Calculated properties

| crystal | space group | system | theory | remark | result |
|---|---|---|---|---|---|
| orthorhombic ordered Sn0.25Si0.75O2 | Cmmm | - | PBE | - | hole effective mass (harmonic mean over directions) 1.409 m_e |
| WMoS3Se | P3m1 | -2.25% biaxial strain in the (0001) plane | PBE+D3(BJ) | - | cell length a 3.110 Å; c lattice constant 12.34 Å; ρ 7.309 g/cm3; mean distance to the closest neighbouring atom 2.412 Å; minimum distance from S to its nearest neighbors 2.391 Å; longest S–X distance (X = first-shell neighbor) 2.392 Å |
| hcp Al | P63/mmc | +4.5% shear strain between [1-100] and [11-20] | PBEsol | doubtful: the differences between the cells may be largely numerical noise or rounding | electronic density of states near the Fermi level (within about 0.2 eV) 0.417 states/eV per atom; avg. Fermi velocity v_F 14.71 10⁵ m/s |
| tetragonal Na2MnGeS4 | I-42m | -2.4% biaxial strain in the (110) plane | LDA | - | net spin moment 0.0 Bohr magnetons per atom |